Computed values

When a freestanding sheet of orthorhombic PbSnS$_{2}$ (Amm2) (3 layers) is calculated with HSE06@PBE (remark: doubtful), the electron affinity is 2.45 eV. We ran PBEsol on a (010) slab of orthorhombic MgZnO$_{2}$ (Pmc2$_{1}$) (16.8 Å film) and found that its electron affinity is 3.55 eV. We ran r2SCAN on the (11-20) surface of NaSnP (P63mc) (9.8 Å film) and found that its electron affinity is 3.53 eV. We ran HSE06 on a slab model of the (10$\bar{1}$0) surface of magnesium telluride (about 7 Å thick, with Se for the outermost Te) and found that its electron affinity is 3.78 eV. When a freestanding sheet of monoclinic Mo$_{3}$S$_{4}$SeTe (Cm) (3 layers) is calculated with r²SCAN+rVV10 (remark: doubtful), the electron affinity is 3.89 eV. When a (10$\bar{1}$0) slab of 6H-zinc(II) sulfide (4.4 Å film) is calculated with r2SCAN, the electron affinity is 3.99 eV. In the lab, ZnS (zincblende, F-43m) shows an electron affinity of 3.9 eV. We ran PBEsol on the (0001) surface of alpha-quartz SiO2 (P3121) (7.4 Å film) and found that its electron affinity is 4.84 eV. Experiment gives SiO2 (amorphous) an electron affinity of 0.9 eV (300 K, approximate). When the (010) surface of Hg3Zn2SeTe4 (Cm) (6.7 Å film) is calculated with LDA, the electron affinity is 4.37 eV. When a (110) slab of zinc-blende cadmium selenide (F$\bar{4}$3m) (6.6 Å film) is calculated with PBEsol, the electron affinity is 4.28 eV. Experiment gives CdSe (P63mc) an electron affinity of 4.95 eV (approximate value). We ran PBEsol on a (100) slab of orthorhombic bismuth indate (Pnma) (12.2 Å film) and found that its electron affinity is 4.14 eV. We ran PBEsol on a freestanding sheet of cadmium(II) iodide (under +1% of biaxial strain in its plane) and found that its electron affinity is 3.86 eV. When a (010) slab of monoclinic In$_{2}$ScAlN$_{4}$ (Cm) (6.9 Å film) is calculated with HSEsol, the electron affinity is 3.36 eV. We ran PBE on a (10$\bar{1}$0) slab of wurtzite boron nitride (4.4 Å film) and found that its electron affinity is 1.22 eV. In the lab, BN (cubic, F-43m) shows an electron affinity of -0.3 eV. We ran PBEsol on a (11$\bar{2}$0) slab of trigonal TiSiC$_{2}$ (P3m1) (8.1 Å film) and found that its electron affinity is 3.40 eV. When a (100) slab of body-centered tetragonal zinc(II) oxide (11.0 Å film) is calculated with r2SCAN, the electron affinity is 4.34 eV. Measurements on ZnO (P63mc) find an electron affinity of 4.2 eV (approximate value). We ran HSE06@PBE on the (11-20) surface of Li2BiNbO6 (R-3) (10.5 Å film) and found that its electron affinity is 6.16 eV. When the (010) surface of brookite TiO2 (Pbca) (9.3 Å film) is calculated with PBE, the electron affinity is 5.24 eV. Measurements on TiO2 (rutile, P42/mnm) find an electron affinity of 4 eV (single crystal, vacuum-reduced n-type, derived using Au work function 4.9 eV, Au Schottky barrier height). When a (11$\bar{2}$0) slab of trigonal CdMgSSe (P3m1) (4.2 Å film) is calculated with PBE, the electron affinity is 3.45 eV. When a (010) slab of monoclinic Ga$_{2}$AlNP$_{2}$ (Cm) (3.7 Å film) is calculated with PBE, the electron affinity is 3.58 eV. We ran HSE06 on a sheet of CrBr3 and found that its electron affinity is 4.33 eV. We ran r2SCAN on the (001) surface of rock-salt ScN (Fm-3m) (6.8 Å film) and found that its electron affinity is 3.11 eV. When the (010) surface of Na3PN2O6 (Imm2) (15.7 Å film) is calculated with PBEsol, the electron affinity is 2.95 eV. We ran PBE on the (11-20) surface of Cu2AlGaO4 (P-3m1) (5.9 Å film) and found that its electron affinity is 3.89 eV. We ran PBE+D3(BJ) on a freestanding sheet of 2H-tin(IV) sulfide (P$\bar{3}$m1) (3 layers) and found that its electron affinity is 5.19 eV. When SnS2 (P-3m1) is measured, the electron affinity is 4.16 eV (single crystal, 300 K, slight surface contamination, possible band bending, XPS and IPES).